Computed values

Compound & Space group & Case & Functional & Remark & Calculated energy gap [eV] \\
\hline
Cd2HgTe3 & Cm & cell parameters taken from HgZn2Te3 & r²SCAN & - & 0.99 \\
RhNiPt2Al4 & Imm2 & -0.8% uniaxial strain along [010] & HSEsol & - & 0.00 \\
C3Fe6N2 & R-3m & P = 2 GPa & HSE06 & - & 0.00 \\
Li14N6O3P2 & P-3 & ε_biax = -2.4% in the (0001) plane & TPSS & - & 4.05 \\
AuHgNi10 & C2/m & sheared by +4.5% between the [010] and [100] axes & HSE12s & - & 0.00 \\
Co2Se3 & R-3 & - & HSE06 & - & 0.00 \\
Br4GaHg & P-1 & - & r2SCAN+D3(BJ) & - & 2.70 \\
BeCuGaSe3 & Cc & - & HSE06 & - & 2.16 \\
Se2S & P21 & -1.2% biaxial strain in the (001) plane & MN15-L & - & 2.22 \\
Mo4Ti & C2/m & ε_biax = +1% in the (010) plane & r²SCAN & - & 0.00 \\
BaCoRhSn2 & P4/nmm & cell parameters taken from BaRhIrSn2 & HISS & - & 0.00 \\
CuSn2 & Fm-3m & cell parameters taken from IrSn2 & rSCAN & - & 0.00 \\
Mg2Ni3Pt3 & Pmmm & - & PBEsol+DMFT & - & 0.00 \\
Hf2N2Zr & R3m & P = 5 GPa & LDA & - & 0.00 \\
BFe5Pb2 & I4/mcm & - & PBEsol & doubtful: it relaxed to a cell whose proportions differ from the given one's by over 8% & 0.00 \\
Co2HfIn2Ir2Zr & P-4m2 & ε_biax = -2.4% in the (001) plane & HSE03 & - & 0.00 \\
NbMo2PtSe8 & P2/m & - & r2SCAN+rVV10 & - & 0.00 \\
Cd4PbSe5 & Imm2 & - & PBEsol & - & 1.22 \\
BiIn2O6Sc & P-6m2 & - & LAK & - & 1.59 \\
Ru3Ta & Pmm2 & - & MS-PBEl & - & 0.00 \\
Al6GaP7 & R3m & cell parameters taken from InAl6P7 & HSE06 & - & 2.27 \\
FeMnZn4 & Immm & sheared by +3.38% between the [100] and [001] axes & HSE06 & - & 0.00 \\
BaPtTeS6 & P-31c & - & MS2 & - & 1.03 \\
Co2Ga3InY4 & Cm & +3% [010] uniaxial strain & TM & - & 0.00 \\